With r2SCAN+U+rVV10, we obtain for Br8CsFe2 (space group C2/m, monoclinic) a per-atom electron population of the occupied Cs(5p) states of 6.0, a barycentre of the filled part of the Cs 5p band referenced to the Fermi energy of -6.68 eV, a per-atom electron population of the occupied Fe(3d) states of 5.9, a barycentre of the filled part of the Fe 3d band referenced to the Fermi energy of -5.48 eV, a per-atom electron population of the occupied Br(4p) states of 5.4 and a barycentre of the filled part of the Br 4p band referenced to the Fermi energy of -1.49 eV.

With r2SCAN meta-GGA, we obtain for AcGaO6W (space group P312, trigonal) a per-atom electron population of the occupied Ac(5f) states of 0.4, an Ac 5f-band center vs. VBM (occupied states) of -2.04 eV, a per-atom electron population of the occupied W(5d) states of 3.0, a W 5d-band center vs. VBM (occupied states) of -4.05 eV, a per-atom electron population of the occupied O(2p) states of 4.8 and an O 2p-band center vs. VBM (occupied states) of -2.07 eV.

Calculations on Au3CuLa2Si4 (space group P-4m2, tetragonal) with r2SCAN meta-GGA yield a per-atom electron population of the occupied La(5d) states of 2.3, a barycentre of the filled part of the La 5d band referenced to the Fermi energy of -2.86 eV, a per-atom electron population of the occupied La(4f) states of 0.2, a barycentre of the filled part of the La 4f band referenced to the Fermi energy of -1.99 eV, a per-atom electron population of the occupied Cu(3d) states of 9.7 and a barycentre of the filled part of the Cu 3d band referenced to the Fermi energy of -3.24 eV.

With r2SCAN+rVV10, we obtain for C14H15ClN2OPd (space group P-1) a per-atom electron population of the occupied C(2p) states of 2.9, a C 2p-band center vs. VBM (occupied states) of -5.02 eV, a per-atom electron population of the occupied O(2p) states of 4.5, an O 2p-band center vs. VBM (occupied states) of -5.40 eV, a per-atom electron population of the occupied Cl(3p) states of 5.6 and a Cl 3p-band center vs. VBM (occupied states) of -1.91 eV.

Calculations on InSc4Zn3 (space group R-3m, rhombohedral) with r2SCAN meta-GGA yield a per-atom electron population of the occupied In(5p) states of 3.1 and a barycentre of the filled part of the In 5p band referenced to the Fermi energy of -2.34 eV.

With r2SCAN meta-GGA, we obtain for VNiRhPt (space group I-4m2) a per-atom electron population of the occupied V(3d) states of 3.8, a barycentre of the filled part of the V 3d band referenced to the Fermi energy of -2.38 eV, a per-atom electron population of the occupied Ni(3d) states of 8.8, a barycentre of the filled part of the Ni 3d band referenced to the Fermi energy of -1.85 eV, a per-atom electron population of the occupied Rh(4d) states of 8.3 and a barycentre of the filled part of the Rh 4d band referenced to the Fermi energy of -3.05 eV.

With r2SCAN meta-GGA, we obtain for Pd5Sn2 (space group Cccm, orthorhombic) a per-atom electron population of the occupied Pd(4d) states of 9.4, a barycentre of the filled part of the Pd 4d band referenced to the Fermi energy of -2.94 eV, a per-atom electron population of the occupied Sn(5s) states of 1.4, a barycentre of the filled part of the Sn 5s band referenced to the Fermi energy of -7.92 eV, a per-atom electron population of the occupied Sn(5p) states of 2.5 and a barycentre of the filled part of the Sn 5p band referenced to the Fermi energy of -3.96 eV.

Calculations on Gd5O12V2 (space group C2, monoclinic) with r2SCAN+U yield a per-atom electron population of the occupied Gd(5d) states of 1.2, a Gd 5d-band center vs. VBM (occupied states) of -3.33 eV, a per-atom electron population of the occupied Gd(4f) states of 7.1, a Gd 4f-band center vs. VBM (occupied states) of -3.02 eV, a per-atom electron population of the occupied V(3d) states of 2.9 and a V 3d-band center vs. VBM (occupied states) of -4.26 eV.